DFT results

Compound & Symmetry & Case & Method & Result & lab value \\
\hline
Sc₂BiAlO₆ & R3 & - & MACE-MPA-0 (machine-learned potential) & bulk modulus 144 GPa & - \\
tin diselenide (SnSe₂) & - & 2D slab & PBE & formation energy -0.31 eV per atom & - \\
NaCl-type cesium chloride & - & - & LDA & calculated smallest direct gap 4.514 eV & CsCl (Pm-3m): band gap 8.3 eV \\
Zn₃Ge₃P₄Cl₄ & Imm2 & - & PBEsol & calculated band gap 0.19 eV & - \\
MoVTe4 & P-6m2 & - & r²SCAN & net magnetic moment 0.17 μB per atom & - \\
HgMnS₂ & Cm & on the lattice of CdMnS2 & PBE & largest spin moment on one atom 3.972 μB & - \\
HfMnSi & Pnma & - & PBE & lattice constant a 6.500 Å; lattice constant b 3.671 Å; lattice constant c 7.582 Å & - \\
alpha-Bi₂SeO₅ & - & - & LDA & hole mass (harmonic mean over directions) 1.890 m_e & - \\